Simulation summary

- orthorhombic TaCo2Al2 (Fmmm): hybrid DFT (HSE06) mean atomic volume 14.0 Å³/atom
- hexagonal Ta2GeB (P6_3/mmc): hybrid DFT (HSE06) formation energy per atom -0.61 eV per atom